{"formula": "rock-salt cerium monoxide", "xc": "PBE+SOC", "remark": "doubtful", "density of states within about 0.2 eV of the Fermi energy [states/eV per atom]": 1.600}
{"formula": "Cu₃Rh", "sg": "Cmmm", "case": "+1.5% biaxial strain in the (001) plane", "xc": "r2SCAN meta-GGA", "density of states within about 0.2 eV of the Fermi energy [states/eV per atom]": 0.700, "mean Fermi speed [10⁵ m/s]": 3.996}
{"formula": "N₄Nb₃Ta", "sg": "P3m1", "case": "at 9 GPa", "xc": "DFT-LDA", "density of states within about 0.2 eV of the Fermi energy [states/eV per atom]": 0.518}
{"formula": "Ge₂P₂Te", "case": "nanosheet, +2.4% biaxial strain in its plane", "xc": "r2SCAN+D3(BJ)", "density of states within about 0.2 eV of the Fermi energy [states/eV per atom]": 0.387, "strain energy [meV atom⁻¹]": 13.70, "mean in-plane stress (σ_xx + σ_yy)/2 (negative in compression) [N/m]": 3.889}
{"formula": "Ru", "sg": "Im-3m", "xc": "r2SCAN meta-GGA", "density of states within about 0.2 eV of the Fermi energy [states/eV per atom]": 1.849, "mean Fermi speed [10⁵ m/s]": 3.904}
{"formula": "MoSbI", "sg": "P-6m2", "xc": "DFT-LDA", "density of states within about 0.2 eV of the Fermi energy [states/eV per atom]": 1.078}
{"formula": "CoNi4Pd5", "sg": "P-6m2", "xc": "GGA-PBE", "remark": "doubtful: the run may have ended in a false, metastable or unconverged electronic or spin state", "density of states within about 0.2 eV of the Fermi energy [states/eV per atom]": 2.631, "spin polarization P close to the Fermi level [%]": -20.92, "max. atomic spin moment m_s [Bohr magnetons]": 0.858}
{"formula": "Fe₃GaGeMn₃", "sg": "P4mm", "xc": "WC", "density of states within about 0.2 eV of the Fermi energy [states/eV per atom]": 0.719, "spin polarization P close to the Fermi level [%]": 19.00, "max. atomic spin moment m_s [Bohr magnetons]": 2.168}
{"formula": "nickel(II) telluride (NiTe)", "case": "nanosheet", "xc": "PW91+SOC", "density of states within about 0.2 eV of the Fermi energy [states/eV per atom]": 0.910}
{"formula": "C₂SiW", "sg": "P6₃mc", "xc": "GGA-PBEsol", "density of states within about 0.2 eV of the Fermi energy [states/eV per atom]": 0.366}
{"formula": "Al₃Cu₂Rh", "sg": "Fmm2", "xc": "GGA-PBEsol", "density of states within about 0.2 eV of the Fermi energy [states/eV per atom]": 0.298}
{"formula": "platinum diselenide (PtSe₂)", "sg": "P3̄m1", "case": "on the lattice of PtS2", "xc": "GGA-PBE", "density of states within about 0.2 eV of the Fermi energy [states/eV per atom]": 0.274}
{"formula": "Ag₃Au₃Sn₂", "sg": "R3̄m", "xc": "GGA-PBEsol", "density of states within about 0.2 eV of the Fermi energy [states/eV per atom]": 0.246}
{"formula": "TiMoN2", "sg": "P4/mmm", "xc": "revTPSS", "density of states within about 0.2 eV of the Fermi energy [states/eV per atom]": 0.594, "mean Fermi speed [10⁵ m/s]": 5.355}
{"formula": "AgAu₂Sn", "sg": "Pmm2", "case": "on the lattice of AgCu2Sn", "xc": "GGA-PBEsol", "density of states within about 0.2 eV of the Fermi energy [states/eV per atom]": 0.242}
{"formula": "CoAl", "sg": "Pm-3m", "case": "on the lattice of IrAl", "xc": "GGA-PBE", "density of states within about 0.2 eV of the Fermi energy [states/eV per atom]": 0.605, "mean Fermi speed [10⁵ m/s]": 2.751, "max. atomic spin moment m_s [Bohr magnetons]": 0.123, "free-carrier plasma energy averaged over all directions [eV]": 3.614, "product of resistivity and electron mean free path, averaged over directions [10⁻¹⁶ Ω m²]": 16.68, "spin polarization P close to the Fermi level [%]": 35.89}